Q: What does r2SCAN+rVV10 give for a (110)-oriented surface of CaSe4Y2 (Imma) (14.5 Å film)?
A: The ionisation energy is 5.44 eV.

Q: What does HSE06 hybrid DFT give for a thin (10-10)-oriented layer of Be3N2 (about 7 Å thick, with Mg for the outermost Be)?
A: The ionisation energy is 3.72 eV.

Q: What does r2SCAN+rVV10 give for the (11-20) surface of Ga2PSb (P3m1) (10.2 Å film)?
A: The ionisation energy is 4.98 eV.

Q: What does DFT (PBEsol) give for a (010)-oriented surface of AlCs6Sb3 (P21/m) (9.7 Å film)?
A: The ionisation energy is 2.27 eV.

Q: What does DFT (PBEsol) give for Sb substituting for Se in a sheet of MoSSe (1 in 12) (remark: doubtful)?
A: The ionisation energy is 5.36 eV.

Task: estimate the HSE06+D3(BJ) result for an isolated sheet of ordered In0.375Ga0.625Se0.5S0.5 (Pm) (1 layer) (remark: doubtful).
Answer: ionisation energy 6.42 eV

Q: What does PBEsol+D3(BJ) give for the (010) surface of Cs2Se (Fdd2) (9.6 Å film)?
A: The ionisation energy is 2.54 eV.

Task: estimate the DFT-LDA result for a (10-10)-oriented surface of Pb3S4Sn (R-3m) (6.0 Å film).
Answer: ionisation energy 4.62 eV

Q: What does sX-LDA give for an isolated sheet of AtHfN (Pmmn) (1 layer)?
A: The ionisation energy is 5.94 eV.

Q: What does r2SCAN meta-GGA give for a (001)-oriented surface of CsF2Tl (C2/m) (5.4 Å film)?
A: The ionisation energy is 5.62 eV.

Task: estimate the HSE06 hybrid DFT result for the (010) surface of InAlPAs (Cm) (10.2 Å film).
Answer: ionisation energy 5.72 eV

Q: What does r2SCAN+D3(BJ) give for an isolated sheet of Br2CY2 (R-3m) (1 layer)?
A: The ionisation energy is 5.87 eV.